Calculated properties

Calculations on one HCl molecule in densified amorphous SiO2 (at one cell's bottleneck, in a ring of 7 Si and 7 O atoms, centred 1.89 Å from the nearest atom of the undisturbed glass, closest contact H to O 1.53 Å) with r2SCAN on r2SCAN+rVV10 geometries (remark: not checked against measurements; the glass is a bond-switching model; for the intact gas, which may also react with the glass) yield a barrier to permeation (highest point of the easiest path through the glass, relative to the free gas) of 2.86 eV and a barrier to diffusion (highest point of the easiest path through the glass, relative to the lowest site) of 2.61 eV. With PBE0-D3(BJ) on r2SCAN+rVV10 geometries, we obtain for one Kr atom in amorphous organosilicate dielectric (SiCOH) averaging 0.67 methyl groups per silicon atom (simulated as Si27C18O45H54) (at one cell's bottleneck, centred 1.93 Å from the nearest atom of the undisturbed glass, closest contact Kr to H 2.76 Å) (remark: not checked against measurements; the glass is a bond-switching model) a barrier to permeation (highest point of the easiest path through the glass, relative to the free gas) of 0.06 eV and a barrier to diffusion (highest point of the easiest path through the glass, relative to the lowest site) of 0.31 eV. Calculations on one CO molecule in phosphosilicate glass with one P to eight Si (modelled as Si32P4O74) (at one cell's bottleneck, centred 2.21 Å from the nearest atom of the undisturbed glass, closest contact O to O 2.53 Å) with r2SCAN on r2SCAN+rVV10 geometries (remark: not checked against measurements; the glass is a bond-switching model) yield a barrier to permeation (highest point of the easiest path through the glass, relative to the free gas) of 0.97 eV and a barrier to diffusion (highest point of the easiest path through the glass, relative to the lowest site) of 1.09 eV. Calculations on one CO2 molecule in Si32C16O48H32 supercell representing OSG (SiCOH) with one CH2 bridge per three oxygen bridges (at one cell's bottleneck, in a ring of 8 Si and 8 O atoms, centred 2.13 Å from the nearest atom of the undisturbed glass, closest contact O to H 2.10 Å) with PBE0-D3(BJ) on r2SCAN+rVV10 geometries (remark: not checked against measurements; the glass is a bond-switching model) yield a barrier to permeation (highest point of the easiest path through the glass, relative to the free gas) of 0.16 eV and a barrier to diffusion (highest point of the easiest path through the glass, relative to the lowest site) of 0.55 eV. With PBE0-D3(BJ) on r2SCAN+rVV10 geometries, we obtain for one Xe atom in hydrogenated amorphous silicon carbide (a-SiC:H, 42 at.% H, Si40C44H60 cell) (at one cell's bottleneck, in a ring of 14 Si and 11 C atoms, centred 1.14 Å from the nearest atom of the undisturbed glass, closest contact Xe to H 2.35 Å) (remark: not checked against measurements; the glass is a bond-switching model) a barrier to permeation (highest point of the easiest path through the glass, relative to the free gas) of 3.96 eV and a barrier to diffusion (highest point of the easiest path through the glass, relative to the lowest site) of 3.09 eV. With r2SCAN+rVV10, we obtain for one HF molecule in a-SiCN:H with 21 at.% H (modeled as Si46N32C26H28) (remark: not checked against measurements; the glass is a bond-switching model; for the intact gas, which may also react with the glass; may be too low, as a cell with no path isn't counted; in some cells the gas reacts beyond the saddle, or one of the path's saddles is unconfirmed, so the barrier may be too low) a barrier to permeation (highest point of the easiest path through the glass, relative to the free gas, median over 3 cells) of 0.33 eV, a barrier to permeation with zero-point energy (highest point of the easiest path through the glass, relative to the free gas, median over 3 cells) of 0.39 eV, a barrier to diffusion (highest point of the easiest path through the glass, relative to the lowest site, median over 3 cells) of 1.11 eV and a barrier to diffusion with zero-point energy (highest point of the easiest path through the glass, relative to the lowest site, median over 3 cells) of 1.10 eV. With PBE0-D3(BJ) on r2SCAN+rVV10 geometries, we obtain for one Kr atom in amorphous SiOCN network in which 11% of the atoms are hydrogen (simulation cell Si40O40N18C10H14) (at one cell's bottleneck, in a ring of 9 Si, 6 N and 3 O atoms, centred 1.64 Å from the nearest atom of the undisturbed glass, closest contact Kr to H 2.42 Å) (remark: not checked against measurements; the glass is a bond-switching model) a barrier to permeation (highest point of the easiest path through the glass, relative to the free gas) of 1.41 eV and a barrier to diffusion (highest point of the easiest path through the glass, relative to the lowest site) of 1.76 eV. Calculations on one Xe atom in organosilicate glass (SiCOH) with one methyl group to each Si (modelled as Si22C22O33H66) (at one cell's bottleneck, centred 1.88 Å from the nearest atom of the undisturbed glass, closest contact Xe to H 2.90 Å) with PBE0-D3(BJ) on r2SCAN+rVV10 geometries (remark: not checked against measurements; the glass is a bond-switching model; what the saddle joins is unconfirmed; the barrier is only a lower bound for its path; one of the path's saddles is unconfirmed, so the barrier may be too low) yield a barrier to permeation (highest point of the easiest path through the glass, relative to the free gas) of 0.43 eV and a barrier to diffusion (highest point of the easiest path through the glass, relative to the lowest site) of 0.59 eV. With rev-vdW-DF2 on r2SCAN+rVV10 geometries, we obtain for one H2 molecule in Si44N62H26 supercell representing amorphous SiN:H with 20 at% H (remark: not checked against measurements; the glass is a bond-switching model) a barrier to permeation (highest point of the easiest path through the glass, relative to the free gas, median over 5 cells) of 0.94 eV and a barrier to diffusion (highest point of the easiest path through the glass, relative to the lowest site, median over 5 cells) of 0.90 eV. With PBE0-D3(BJ) on r2SCAN+rVV10 geometries, we obtain for one HCl molecule in fluorine-doped silicate glass (SiOF) with 7 at% F (Si36F8O68 supercell) (remark: not checked against measurements; the glass is a bond-switching model) a barrier to permeation (highest point of the easiest path through the glass, relative to the free gas, median over 5 cells) of 0.68 eV and a barrier to diffusion (highest point of the easiest path through the glass, relative to the lowest site, median over 5 cells) of 1.06 eV.